Calculated properties

BaSrV2O6 [P63/mmc]; r2SCAN; incompressibility 139 GPa
BiAg4Li8Sb3 [P-43m]; r2SCAN; magnetic moment per atom 0.00 μB per atom
CuMnTe2 [I-42d]; phonons alone in PBEsol, with the spins held in order, at 300 K; phonon-limited electrical resistivity at 300 K 56.71 μΩ cm; phonon-limited electron MFP at 300 K 4.6 nm
Sn2InLiP4 [I-4]; r2SCAN; formation enthalpy -0.28 eV atom⁻¹
LuTe2 [P-3m1]; rev-vdW-DF2; magnetic moment per atom 0.00 μB per atom
MgSi12C12 [P-6m2]; HSE06; calculated band gap E_g 1.49 eV
Nb2Mg3O8 [C2/m]; r2SCAN; magnetic moment per atom 0.00 μB per atom
TiSn5O12 [Pc], carriers: electrons; HSE06 with spin-orbit coupling where it matters, at 300 K; electron density-of-states effective mass (HSE06) 0.48 m_0
Al2In2GeTe4 [C2], temperature: 600, bands: hse06, carriers: electrons, doping: 19; r²SCAN's bands fitted to HSE06's (with spin-orbit coupling); E_g used (HSE06+SOC) 1.74 eV
BaN4 [Pnma], wavelength: 532, thickness: 10; r2SCAN (remark: only rough, in a semimetal); ratio of the two largest principal plasma energies (smaller/larger) 0.96
MoNb2 [I4/mmm]; r2SCAN; calculated band gap E_g 0.00 eV
AgSr3HBrF3 [Pmmn]; r2SCAN; G-modulus 16 GPa; Young's modulus 41 GPa
InAsS3 [Cmc2_1]; rev-vdW-DF2; magnetic moment per atom 0.00 μB per atom
Sc2O [Pn-3m]; r²SCAN+rVV10; ρ_calc 3.19 g/cm³; ΔE vs. competing phases 200 meV/atom; E_coh 5.75 eV atom⁻¹; D(E_F) 0.82 per eV per atom
PbHgSb [P-6m2]; r²SCAN, intrinsic part, bands filled at 300 K; σ_SH (r2SCAN) 348 ħ/e S/cm; unconventional spin Hall conductivity (r²SCAN, spin polarisation along the spin flow) 127 ħ/e S/cm
ScAsSe3 [R3m]; vdW-DF-cx; V/N 22.8 Å³ per atom
Al2CuAgSe4 [I-42m]; r2SCAN; phonon thermal conductivity along the c axis at 300 K from r2SCAN Boltzmann transport calculations 1.64 W m-1 K-1
Sr4Sb2Se (001) [I-42d]; r²SCAN+rVV10 (remark: may be polar); E_surf 0.74 J/m²
ordered AgW0.5Mo0.5O3 [Fm-3m]; r2SCAN; V/N 11.8 Å³ per atom
La3As2Se [Immm]; r²SCAN+rVV10; G-modulus 43 GPa; Young's modulus 109 GPa
ScYTe2Se2 [P-1], temperature: 600, bands: hse06, carriers: electrons, doping: 19; r²SCAN's bands fitted to HSE06's (with spin-orbit coupling); E_g used (HSE06+SOC) 0.91 eV
ReWVS6 [P6_3/m], temperature: 300; r²SCAN+rVV10; isotope-pure κ_ph at T = 300 K, averaged over directions (BTE, r2SCAN) 46.01 W m-1 K-1; Γ_4ph/Γ_total of heat-carrying phonons at 300 K (r2SCAN, BTE) 1.7 %; κ-weighted median phonon MFP (r2SCAN, BTE, 300 K) 211.0 nm
Ba3PCl3 [Pm-3m]; GW (G0W0 from r²SCAN); calculated band gap E_g 2.31 eV
sulvanite-type VCu3Te4 [P-43m], temperature: 300; r2SCAN; max. principal κ_L (300 K, BTE, r2SCAN) 6.44 W m-1 K-1; isotope-pure κ_ph at T = 300 K, averaged over directions (BTE, r2SCAN) 6.58 W m-1 K-1; Γ_4ph/Γ_total of heat-carrying phonons at 300 K (r2SCAN, BTE) 12.3 %; κ-weighted median phonon MFP (r2SCAN, BTE, 300 K) 102.3 nm; κ_ph,a (300 K, r2SCAN BTE) 6.44 W m-1 K-1; r2SCAN lattice thermal conductivity κ_L in the b direction at 300 K from the phonon Boltzmann equation 6.44 W m-1 K-1
Zr4P3Te [P-6m2]; r2SCAN; magnetic moment per atom 0.00 μB per atom
Pt2MnSc [P4/mmm]; r2SCAN; G-modulus 71 GPa; Young's modulus 185 GPa
AgSi2BP4 [I-42m]; r2SCAN; V/N 17.0 Å³ per atom
Sn4Sb [R-3m]; r2SCAN; formation enthalpy 0.09 eV atom⁻¹
CuPt3O4 [Cmmm]; r²SCAN+rVV10; V/N 12.2 Å³ per atom
Ac3NbO7 [Cmm2]; r2SCAN; formation enthalpy -3.50 eV atom⁻¹
Sc2Sb3Te (101) [P4mm]; r2SCAN; E_surf 0.46 J/m²
GaAsS3 [Cmc2_1]; r²SCAN, static, by perturbation theory; powder-averaged static SHG coefficient 21.15 pm/V; max. static d_eff (all polarizations parallel) 28.14 pm/V